DFT results

Crystal  Space group  System  Theory  Remark  Electron effective mass [m_e]
orthorhombic InSb3S6  Cmc21  atomically thin sheet, thickness 1 layer  r2SCAN+D3(BJ)  -  0.40
orthorhombic KRbCdSiS4  I222  -  mBJ  -  0.49
monoclinic CaTi2WO8  C2/m  -  MGGAC  doubtful  1.30
monoclinic Ga2TeSe  C2/m  atomically thin sheet, 2L  HSE06+D3(BJ)  -  0.24
monoclinic W3Mo2S7Se3  Cm  atomically thin sheet, thickness 1 layer  HISS+SOC  -  0.33
Mg4As3P5  P1  -  TASK  -  0.84
monoclinic Cs2KRbTe2Se4  Cm  -  GGA-PBEsol  doubtful  0.68
rhombohedral Rb3K2CuAsP  R3m  -  r²SCAN  -  0.24
tetragonal Ti2Ni2AlBi  I-42d  -  HISS+SOC  -  0.52
SnS2  R-3m  sheet, 1 layer  r2SCAN+D3(BJ)  -  0.37
Zr2FePtAs2  I-42d  -  GGA-PBEsol  -  0.37
BiSbS2I2  Pmn21  -  GLLB-SC  -  0.40
CdZn3S3Te  Cm  -  HSE  -  0.18
tetragonal Rb4KI5  I4/mmm  -  r2SCAN+SOC  -  0.35
monoclinic SnGeS2Se2  P21/m  atomically thin sheet, 3L  rev-vdW-DF2  doubtful  0.28
Nb3SBr7  P3m1  -  rVV10  doubtful  2.02
CuSnSbSe3  P21/m  -  r²SCAN  doubtful  0.23
Cd2Hg2Mg3Zn3Se10  Pm  -  mTASK  -  0.19
AlInGa6Te6Se2  Cm  -  OFR2  -  0.34
monoclinic Cs2SnZn2Te4  C2/m  -  DFT-LDA  doubtful  0.37
tetragonal Cs2MoOF5  I4mm  -  r²SCAN  -  5.58
BeCd2SeTe2  I-4m2  -  rev-vdW-DF2  -  0.10
monoclinic MgBiS2Br  C2/m  -  GGA-PBEsol  -  0.40
rhombohedral HfTeHI  R3m  -  r2SCAN+D3(BJ)  -  0.65